Computed values

* Zr2Mo2InTe8 in Imm2: PBEsol calculated band gap 0.0 eV